Computed values

Zr6IrSb2 (space group P-62m), (0001)-plane biaxial strain: -2.4%; r²SCAN; density of states within about 0.2 eV of the Fermi level: 0.860 states/eV per atom; energy relative to the unstrained cell: 18.22 meV/atom; mean in-plane stress, positive in tension: -5.407 GPa
SnSeTe (space group C2/m), +0.5% biaxial strain in the (100) plane; LDA (remark: doubtful: the average over energy may be far from the value at the Fermi level itself, and can even change the other way); density of states within about 0.2 eV of the Fermi level: 0.419 states/eV per atom
Ni5Si (space group Cmmm), +0.8% biaxial strain in the (001) plane; r²SCAN; density of states within about 0.2 eV of the Fermi level: 0.818 states/eV per atom; spin polarisation near the Fermi level: -51.55 %; largest spin moment on one atom: 0.416 μB
Cu3Se2 (space group R32); AM05; density of states within about 0.2 eV of the Fermi level: 0.866 states/eV per atom
YRu2Hg3 (space group P6/mmm), constrained to the YRu2Zn3 lattice; PBEsol+SOC; density of states within about 0.2 eV of the Fermi level: 1.028 states/eV per atom; largest spin moment on one atom: 0.357 μB; largest orbital moment on one atom, in size: 0.040 μB
Nb4AlSn (space group I422); LDA; density of states within about 0.2 eV of the Fermi level: 0.876 states/eV per atom
Zn2Hg3SeTe4 (space group Immm); HSE06; density of states within about 0.2 eV of the Fermi level: 0.304 states/eV per atom
V6WSi (space group Pm-3); r²SCAN; density of states within about 0.2 eV of the Fermi level: 0.746 states/eV per atom; shear modulus (Hill average): 83.51 GPa; Young's modulus (Hill average): 221.1 GPa; elastic constant C11: 316.1 GPa; elastic constant C12: 155.6 GPa; elastic constant C44: 85.76 GPa
MoAs2 (space group C2/m); optB88-vdW; density of states within about 0.2 eV of the Fermi level: 0.367 states/eV per atom
Ni5CuGa4 (space group P4/mmm); GGA-PBEsol; density of states within about 0.2 eV of the Fermi level: 0.500 states/eV per atom
VTiTaGe3 (space group Imm2), under an applied pressure of 15 GPa; LAK; density of states within about 0.2 eV of the Fermi level: 0.630 states/eV per atom
Zr4CuNi (space group I422); r²SCAN; density of states within about 0.2 eV of the Fermi level: 1.007 states/eV per atom; shear modulus (Hill average): 15.98 GPa; Young's modulus (Hill average): 45.87 GPa; elastic constant C11: 154.9 GPa; elastic constant C12: 120.7 GPa; elastic constant C13: 95.36 GPa
Ti4FeAl5 (space group P4/mmm), constrained to the Mn4FeAl5 lattice; LDA; density of states within about 0.2 eV of the Fermi level: 0.834 states/eV per atom
HgGeZn2Te4 (space group C2/m), constrained to the HgSnZn2Te4 lattice; LDA; density of states within about 0.2 eV of the Fermi level: 0.307 states/eV per atom
CaTi2In4 (space group I4/mmm); rev-vdW-DF2; density of states within about 0.2 eV of the Fermi level: 0.919 states/eV per atom
Hf4Cu3 (space group I4/mmm); GGA-PBEsol; density of states within about 0.2 eV of the Fermi level: 0.577 states/eV per atom